compound	space group	theory	bulk modulus [GPa]
Ag2ZnBr4	I-4	HISS+SOC	11
orthorhombic InAl2NP2	Imm2	DFT-PBEsol	100
trigonal Mo3Rh2Pt	P3m1	SevenNet-l3i5 (machine-learned potential)	241
tetragonal LaYGa2	P4/mmm	DFT-PBEsol	65
tetragonal ordered Ca2Sb0.5As0.5	P4/mmm	HSE12	39
Cs2Pb2BrCl5	Cm	PET-OMat-S (machine-learned potential)	17
orthorhombic ordered Sn0.5Ge0.25Si0.25	Pmm2	PET-OMat-S (machine-learned potential)	48
Zn3SeTe2	Cc	DFT-r2SCAN	54
tetragonal BaCuGe3	I4mm	DFT-HSE06	63
monoclinic Au2SiS3	Cc	DFT-PBEsol	20
tetragonal BaAl2AgSi	I4mm	PET-OMAD-S (machine-learned potential)	62
monoclinic HgIn2Se2Te2	C2	PET-OMat-S (machine-learned potential)	23
cubic ZrVCr4	F-43m	DFT (LDA)	233
YSc2AlN4	Pmmm	DFT-PBEsol	204
rhombohedral ordered Mg0.25Cd0.75S0.25Se0.75	R3m	PET-OMat-S (machine-learned potential)	46
orthorhombic LaYNi8Ge2	Immm	MACE-MPA-0 (machine-learned potential)	142
tetragonal ScZrCuZn	P4mm	MACE-MPA-0 (machine-learned potential)	84
V3Zn	Cmmm	HSE12s	175
Ba4N2HCl	R-3m	DFT-PBEsol	40
orthorhombic TaPdGeSi	Pmn2_1	DFT-HSE06	160
trigonal HfZrC	P3m1	GAM	137
Ta2Ti2GeSi	P4mm	SevenNet-0 (machine-learned potential)	185
orthorhombic ordered Ba0.5Sr0.5Fe2PAs	Amm2	DFT-PBEsol	93
monoclinic Ca6Se3O2	C2/m	DFT-PBEsol	52
orthorhombic Cs2PtCl2Br2	Pmm2	DFT-HSE06	9
tetragonal Ir2ZnGa	P4/mmm	DFT-HSE06	239
ZrPd8	I4/mmm	PET-OMat-S (machine-learned potential)	161
tetragonal BaPt2As	I-42d	DFT-PBEsol	75
monoclinic Cd2Zn4SOTe4	C2	DFT-PBEsol	57
orthorhombic Mg4Al	Immm	DFT-r2SCAN	46
cubic CaLiLuIn	F-43m	HSE12s+SOC	40
tetragonal ScPd5P	P4/mmm	DFT-PBEsol	182